First-principles data

Calculations on holes in NaTaN2 (R-3m) with r²SCAN with spin–orbit coupling yield a (PF/τ)_max (300 K, abs(S) ≥ 100 μV/K) of 9.4 ×10¹⁰ W/(m K² s). Calculations on conduction electrons in BaSi2O2N2 (Pbcn) with HSE06 with spin–orbit coupling yield a peak τ-scaled power factor σS²/τ at 300 K of 8.0 ×10¹⁰ W/(m K² s), a peak τ-scaled power factor σS²/τ at 600 K of 16 ×10¹⁰ W/(m K² s) and a peak τ-scaled power factor σS²/τ at 900 K of 24 ×10¹⁰ W/(m K² s). With r²SCAN with spin–orbit coupling, we obtain for conduction electrons in calcium gallium nitride (Ca6GaN5) (P63/mcm) (remark: The undoped crystal's own electrons and holes change the coefficient by 10 μV/K or more up to 10¹⁸ per cm³ at 900 K, and the second set's often at heavier doping and lower temperature too. Those values hang on the gap, and on giving electrons and holes the same relaxation time. r2SCAN usually makes a gap too narrow. HSE06 gives these bands a gap of 1.63 eV) a peak τ-scaled power factor σS²/τ at 300 K of 2.5 ×10¹⁰ W/(m K² s), a peak τ-scaled power factor σS²/τ at 600 K of 7.0 ×10¹⁰ W/(m K² s) and a peak τ-scaled power factor σS²/τ at 900 K of 13 ×10¹⁰ W/(m K² s). With HSE06, we obtain for conduction electrons in barium neodymium niobium oxide (Ba2NdNbO6) (Fm-3m) a peak τ-scaled power factor σS²/τ at 300 K of 39 ×10¹⁰ W/(m K² s), a peak τ-scaled power factor σS²/τ at 600 K of 76 ×10¹⁰ W/(m K² s) and a peak τ-scaled power factor σS²/τ at 900 K of 110 ×10¹⁰ W/(m K² s). With HSE06 with spin–orbit coupling, we obtain for free holes in cubic BaSnO3 (Pm-3m) a peak τ-scaled power factor σS²/τ at 300 K of 32 ×10¹⁰ W/(m K² s), a peak τ-scaled power factor σS²/τ at 600 K of 64 ×10¹⁰ W/(m K² s) and a peak τ-scaled power factor σS²/τ at 900 K of 88 ×10¹⁰ W/(m K² s). Calculations on free holes in AgAlGeO4 (I-4) with HSE06 with spin–orbit coupling yield a peak τ-scaled power factor σS²/τ at 300 K of 23 ×10¹⁰ W/(m K² s), a peak τ-scaled power factor σS²/τ at 600 K of 29 ×10¹⁰ W/(m K² s) and a peak τ-scaled power factor σS²/τ at 900 K of 26 ×10¹⁰ W/(m K² s). With HSE06 with spin–orbit coupling, we obtain for conduction electrons in Si2BAs (I-42d) a peak τ-scaled power factor σS²/τ at 300 K of 9.4 ×10¹⁰ W/(m K² s), a peak τ-scaled power factor σS²/τ at 600 K of 22 ×10¹⁰ W/(m K² s) and a peak τ-scaled power factor σS²/τ at 900 K of 36 ×10¹⁰ W/(m K² s). Calculations on free holes in InO(OH) (Pmn21) with r²SCAN with spin–orbit coupling yield a peak τ-scaled power factor σS²/τ at 300 K of 20 ×10¹⁰ W/(m K² s), a peak τ-scaled power factor σS²/τ at 600 K of 46 ×10¹⁰ W/(m K² s) and a peak τ-scaled power factor σS²/τ at 900 K of 53 ×10¹⁰ W/(m K² s). With r²SCAN with spin–orbit coupling, we obtain for free holes in intermetallic Na2HgPb (F-43m) (remark: The undoped crystal's own electrons and holes change the coefficient by 10 μV/K or more up to 10²⁰ per cm³ at 300 K, up to 10²¹ at 600 K and up to 10²¹ at 900 K, and the second set's often at heavier doping and lower temperature too. Those values, of which some even have their sign reversed, hang on the overlap, and on giving electrons and holes the same relaxation time. r2SCAN can close a real gap. HSE06 gives these bands no gap) a peak τ-scaled power factor σS²/τ at 300 K of 0.99 ×10¹⁰ W/(m K² s), a peak τ-scaled power factor σS²/τ at 600 K of 2.3 ×10¹⁰ W/(m K² s) and a peak τ-scaled power factor σS²/τ at 900 K of 2.8 ×10¹⁰ W/(m K² s). Calculations on conduction electrons in intermetallic Sr2Bi (I4/mmm) with HSE06 with spin–orbit coupling yield a peak τ-scaled power factor σS²/τ at 300 K of 4.0 ×10¹⁰ W/(m K² s), a peak τ-scaled power factor σS²/τ at 600 K of 7.7 ×10¹⁰ W/(m K² s) and a peak τ-scaled power factor σS²/τ at 900 K of 17 ×10¹⁰ W/(m K² s). Calculations on conduction electrons in holmium phosphide (HoP5) (P21/m) with r²SCAN with spin–orbit coupling (remark: The undoped crystal's own electrons and holes change the coefficient by 10 μV/K or more up to 10¹⁹ per cm³ at 600 K and up to 10¹⁹ at 900 K, and the second set's often at heavier doping and lower temperature too. Those values hang on the gap, and on giving electrons and holes the same relaxation time. r2SCAN usually makes a gap too narrow. In the DFT code and without spin-orbit coupling, HSE06 gives these bands a gap of 0.67 eV) yield a peak τ-scaled power factor σS²/τ at 300 K of 4.0 ×10¹⁰ W/(m K² s), a peak τ-scaled power factor σS²/τ at 600 K of 11 ×10¹⁰ W/(m K² s) and a peak τ-scaled power factor σS²/τ at 900 K of 21 ×10¹⁰ W/(m K² s). Calculations on free holes in BaYCuTe2S (Cmcm) with r²SCAN with spin–orbit coupling (remark: The undoped crystal's own electrons and holes change the coefficient by 10 μV/K or more up to 10¹⁹ per cm³ at 900 K, and the second set's often at heavier doping and lower temperature too. Those values hang on the gap, and on giving electrons and holes the same relaxation time. r2SCAN usually makes a gap too narrow. HSE06 gives these bands a gap of 1.06 eV) yield a (PF/τ)_max (300 K, abs(S) ≥ 100 μV/K) of 4.4 ×10¹⁰ W/(m K² s).